| Crystal | Space group | Case | Method | Remark | Result | measured |
|---|---|---|---|---|---|---|
| wurtzite BAs | P63mc, hexagonal | - | PBEsol+D3(BJ) | - | computed band-gap energy 0.99 eV | BAs (zincblende, F-43m): band gap = 1.82 eV |
| BaMgSi3 | I-4m2, tetragonal | - | r²SCAN+rVV10 | - | volume 22.2 Å³/atom | - |
| Si3Ge2Sn | I-4m2, tetragonal | -1.2% uniaxial strain along [001] | HSE06 hybrid DFT | - | volume 22.9 Å³/atom | - |
| Mg2Hg2Te3Se | Fmm2 | - | GGA-PBEsol | doubtful | average ε∞ 9.266; long-wavelength index of refraction (isotropic average) 3.044 | - |
| BaCa2Mg6Sb6 | P-31m | - | r2SCAN meta-GGA | - | density 4.039 g/cm3; avg. NN distance rNN 2.932 Å; lattice parameter a 8.158 Å; lattice constant c 7.803 Å; mean bond length at the Ca site for 6-fold coordination 3.346 Å; mean bond length at the Ba site for 6-fold coordination 3.417 Å | - |
| VCuAl2 | P4/mmm, tetragonal | - | PET-OMAD-S (machine-learned potential) | - | volume 13.4 Å³/atom | - |
| In5AlN6 | Cmmm, orthorhombic | - | GGA-PBEsol | - | E_form 0.01 eV/atom | - |
| TaNi5 | P-62m, hexagonal | -1.5% uniaxial strain along [0001] | OFR2 | - | volume 11.3 Å³/atom | - |
| Ti3Cu | Pm-3n | - | EAM (force field) | - | G_VRH 26.41 GPa; E_Hill 72.57 GPa; single-crystal elastic constant C11 210.4 GPa; single-crystal elastic constant C12 38.63 GPa; single-crystal elastic constant C44 8.54 GPa; VRH Poisson's ratio 0.374 | - |
| LaAgCdP2 | P3m1, trigonal | - | HSE06 hybrid DFT | - | E_form -0.83 eV/atom | - |
| Sr3SSe2 | P-3m1, trigonal | at 0.5 GPa | PBEsol+D3(BJ) | - | volume 27.4 Å³/atom | - |
| CaInPd2 | P4/mmm | - | GGA-PBEsol | - | bulk modulus B0 97 GPa | - |
| SrCa2Si | P4/mmm, tetragonal | - | r2SCAN meta-GGA | - | density 2.344 g/cm3; avg. NN distance rNN 3.262 Å; lattice parameter a 3.684 Å; lattice constant c 10.22 Å; average of the 8 shortest interatomic distances from the Si site 3.121 Å | - |
| Ga5P2AsSb2 | I-4m2, tetragonal | - | r2SCAN meta-GGA | - | E_form -0.34 eV/atom | - |
| ZrTiSi2O8 | C222, orthorhombic | - | GAM | - | volume 11.0 Å³/atom | - |
| ZrPdNiSi2 | I-4m2, tetragonal | - | RPA@PBEsol | doubtful: it includes the strain energy of another functional's geometry | E_form -0.75 eV/atom | - |
| Sr2SH2 | P-3m1 | - | HSE06 hybrid DFT | - | E_form -1.26 eV/atom | - |
| NbTaC | P21/m, monoclinic | - | SevenNet-0 (machine-learned potential) | without LO-TO splitting | highest Γ-point phonon frequency 636 cm^-1 | - |
| LaAu2Sn2 | P21/m | - | HSE06 hybrid DFT | without LO-TO splitting | highest Γ-point phonon frequency 188 cm^-1 | - |
| PdTe2 | P-3m1, trigonal | - | r2SCAN meta-GGA | - | density of states within about 0.2 eV of the Fermi energy 0.459 states/eV per atom; mean carrier speed at the Fermi energy 6.506 10⁵ m/s | - |
| ScTe | P-6m2, hexagonal | - | r2SCAN meta-GGA | - | ρ(300 K) 61.4 μΩ·cm | - |
| AgZnVO4 | I-4, tetragonal | - | HSE06 hybrid DFT | - | lowest optical phonon frequency at Γ (imaginary shown as negative) 60.84 cm^-1 | - |
| RbLiGa2S4 | I-4 | +2% biaxial strain in the (100) plane | DD-RSH-CAM | - | computed band-gap energy 4.23 eV | - |
| Pb3SnS4 | Amm2 | - | r²SCAN+rVV10 | - | lattice parameter a 8.405 Å; b 4.113 Å; lattice constant c 11.71 Å; density 7.127 g/cm3; avg. NN distance rNN 2.658 Å; shortest center-to-vertex distance in the Pb coordination polyhedron 2.670 Å | - |